First-principles data

With HSEsol, we obtain for the (1 1 0) surface of tetragonal TiTa$_{2}$NbC$_{4}$ (titanium tantalum niobium carbide) (P4mm) (6.6 Å thick film) (remark: doubtful: it includes the strain energy of another functional's geometry) a surface energy σ of 1.84 J/m2.

Calculations on tetragonal Cu$_{2}$AlBS$_{4}$(1 0 0) surface (I-4) (12.7 Å thick film) with r2SCAN (remark: doubtful: the cells may differ in a second way, such as a distortion that only some of them made, so their differences needn't come from the stated change) yield a surface energy σ of 1.15 J/m2.

Calculations on rhombohedral Cd$_{5}$S$_{4}$Se(11-20) surface (R-3m) (3.8 Å thick film) with r2SCAN yield a surface energy σ of 0.51 J/m2.

With HSE06, we obtain for the (1 0 0) surface of tetragonal CaPt$_{2}$Ga$_{2}$ intermetallic (I4/mmm) (8.2 Å thick film) (remark: doubtful: it includes the strain energy of another functional's geometry) a surface energy σ of 1.06 J/m2.

Calculations on the (001) surface of ZrIr (Cmcm) (4.3 Å film) with HSE06 (remark: doubtful: it includes the strain energy of another functional's geometry) yield a surface energy σ of 1.98 J/m2.

With PBEsol, we obtain for the (0 0 1) surface of tetragonal YIr$_{4}$Ga$_{6}$ intermetallic (I-42m) (13.8 Å thick film) a surface energy σ of 1.75 J/m2.

With optPBE-vdW, we obtain for the (1 1 0) surface of tetragonal MnCo$_{4}$Al$_{5}$ intermetallic (P4/mmm) (4.0 Å thick film) (remark: doubtful: it includes the strain energy of another functional's geometry) a surface energy σ of 2.17 J/m2.

With PBEsol, we obtain for the (1 0 1) surface of tetragonal La$_{3}$Ta$_{2}$N$_{6}$ (lanthanum tantalum nitride) (I4/mmm) (4.0 Å thick film) a surface energy σ of 1.33 J/m2.

Calculations on the (10-10) surface of trigonal Fe$_{2}$Co$_{3}$Ge (iron cobalt germanide) (P-3m1) (3.4 Å thick film) with HISS (remark: doubtful: it includes the strain energy of another functional's geometry) yield a surface energy σ of 2.39 J/m2.

With mBEEF, we obtain for the (1 0 0) surface of tetragonal CaTiIr$_{2}$Ge (calcium titanium iridium germanide) (I-4m2) (6.0 Å thick film) (remark: doubtful: it includes the strain energy of another functional's geometry) a surface energy σ of 1.46 J/m2.

With PBEsol, we obtain for the (100) surface of RbLiBr2 (Immm) (10.7 Å film) a surface energy σ of 0.24 J/m2.

Calculations on the (100) surface of Sr3As2 (Immm) (9.1 Å film) with HSE06 (remark: doubtful: it includes the strain energy of another functional's geometry) yield a surface energy σ of 0.74 J/m2.